Formula	System	Method	Remark	Bader charge of As (ground state) [e]	Change in the Bader charge of As (from the perfect crystal) [e]
GaAs	P-for-Ga substitution (PGa), charge 0, atom: As with 3 Ga at 2.42 Å, 2.2 Å from the defect	r2SCAN	metastable, as the same atoms form a lower defect	-0.60	0.07